Calculated properties

With DFT-PBEsol, we obtain for FePd3Cu in Cmcm a D(E) averaged from about 0.2 eV below to about 0.2 eV above E$_{F}$ of 0.553 states/eV per atom, a degree of spin polarisation around E$_{F}$ of -43.46 % and a highest spin moment of any atom of 3.237 Bohr magnetons.

With HSE06+D3, we obtain for a 2D sheet of AlPSiS in No. 156 (1 ML) a cleavage energy of 0.22 J m-2.

With DFT-HSE06, we obtain for Ga5P2Sb3 in Imm2 an enthalpy of formation of -0.31 eV/atom.

With PET-OMat-S (machine-learned potential), we obtain for V4CoNi4 in I4/mmm a Θ$_{D}$ (elastic) of 407.3 K.